Computed values

- Ba-Mg-Au compound Ba8Mg2Au [C2/m, No. 12]: r²SCAN worst-axis ρ_0λ 71.4 ×10⁻¹⁶ Ω m², spin polarization of the current 30 %
- Hf-Rh-Zn compound Hf6RhZn5 [Immm, No. 71]: r²SCAN worst-axis ρ_0λ 32.8 ×10⁻¹⁶ Ω m²
- Pt2Te2Se [R-3m]: r2SCAN+rVV10 worst-axis ρ_0λ 55.5 ×10⁻¹⁶ Ω m²
- CrSe4Te [P2/m, No. 10]: r2SCAN+rVV10 worst-axis ρ_0λ 86.9 ×10⁻¹⁶ Ω m², spin polarization of the current 19 %
- Ir2LaMg3PdY2 [Amm2, No. 38]: r²SCAN worst-axis ρ_0λ 30.0 ×10⁻¹⁶ Ω m²
- Mn-Au-Zn compound Mn2Au3Zn [Cmmm, No. 65]: r²SCAN worst-axis ρ_0λ 13.7 ×10⁻¹⁶ Ω m², spin polarization of the current 12 %
- Ni-Pd-Pt compound NiPd14Pt [Amm2, No. 38]: r²SCAN worst-axis ρ_0λ 12.8 ×10⁻¹⁶ Ω m², spin polarization of the current 23 %
- Sr-Rh-Pd-Ga compound SrRh2PdGa4 [R-3m, No. 166]: r²SCAN worst-axis ρ_0λ 59.2 ×10⁻¹⁶ Ω m²
- Mg-Ta-Pt compound Mg5TaPt6 [Cmmm, No. 65]: r²SCAN worst-axis ρ_0λ 34.0 ×10⁻¹⁶ Ω m²
- silver iridium oxide (Ag2Ir3O8) [C2/m, No. 12]: r²SCAN worst-axis ρ_0λ 140 ×10⁻¹⁶ Ω m²
- NiPtO4 [Cmmm]: r2SCAN+U worst-axis ρ_0λ 940 ×10⁻¹⁶ Ω m²
- rhodium palladium germanide (RhPdGe2) [Pmc21, No. 26]: r²SCAN worst-axis ρ_0λ 39.7 ×10⁻¹⁶ Ω m²
- CaPdSi [Pnma]: r²SCAN worst-axis ρ_0λ 20.8 ×10⁻¹⁶ Ω m²
- hafnium cobalt antimonide (Hf6CoSb2) [P-62m, No. 189]: r²SCAN worst-axis ρ_0λ 66.2 ×10⁻¹⁶ Ω m²
- In-Ga-Bi compound In5GaBi [P4/mmm, No. 123]: r²SCAN worst-axis ρ_0λ 12.4 ×10⁻¹⁶ Ω m²
- lanthanum iridium tin phosphide (LaIr2SnP) [P4/nmm, No. 129]: r²SCAN worst-axis ρ_0λ 41.3 ×10⁻¹⁶ Ω m²
- calcium gold nitride (Ca6AuN) [C2/m, No. 12]: r2SCAN+rVV10 worst-axis ρ_0λ 34.3 ×10⁻¹⁶ Ω m², spin polarization of the current 2 %
- Ca3YS4 [Cmmm]: r²SCAN worst-axis ρ_0λ 31.3 ×10⁻¹⁶ Ω m²
- titanium niobium silicide (TiNbSi) [P-62m, No. 189]: r²SCAN worst-axis ρ_0λ 32.7 ×10⁻¹⁶ Ω m²
- AuCu2GeS4 [I-42m, No. 121]: r²SCAN worst-axis ρ_0λ 27.5 ×10⁻¹⁶ Ω m²
- ordered Ba0.2Sr0.8Mg [P4/mmm, No. 123]: r²SCAN worst-axis ρ_0λ 28.3 ×10⁻¹⁶ Ω m²
- LaVFe11 [Imm2]: r²SCAN worst-axis ρ_0λ 24.9 ×10⁻¹⁶ Ω m², spin polarization of the current 57 %
- Y-Zn-Ga compound YZn5Ga2 [Immm, No. 71]: r²SCAN worst-axis ρ_0λ 18.6 ×10⁻¹⁶ Ω m²
- Y-Ir-Pd compound Y6Ir5Pd [Immm, No. 71]: r²SCAN worst-axis ρ_0λ 27.4 ×10⁻¹⁶ Ω m²
- uranium bismuth antimonide (UBiSb) [P4/nmm, No. 129]: r2SCAN+rVV10 worst-axis ρ_0λ 93.7 ×10⁻¹⁶ Ω m²
- Au2Sn2Sb [Cc]: r2SCAN+rVV10 worst-axis ρ_0λ 22.6 ×10⁻¹⁶ Ω m²
- ordered Hf0.5Zr4.5Sn [P4/mmm, No. 123]: r²SCAN worst-axis ρ_0λ 18.8 ×10⁻¹⁶ Ω m²
- Y-Rh-In compound Y5Rh6In [Immm, No. 71]: r²SCAN worst-axis ρ_0λ 24.6 ×10⁻¹⁶ Ω m²
- zirconium tantalum aluminum carbide (ZrTaAlC) [P-3m1, No. 164]: r²SCAN worst-axis ρ_0λ 41.7 ×10⁻¹⁶ Ω m²
- Y2Mg3Cu9 [C222]: r²SCAN worst-axis ρ_0λ 15.0 ×10⁻¹⁶ Ω m²
- Sr-Mg-Ir-Zn compound SrMgIrZn2 [P4/mmm, No. 123]: r²SCAN worst-axis ρ_0λ 20.0 ×10⁻¹⁶ Ω m²
- Ca-La-Y compound CaLaY2 [R-3m, No. 166]: r²SCAN worst-axis ρ_0λ 19.9 ×10⁻¹⁶ Ω m², spin polarization of the current -14 %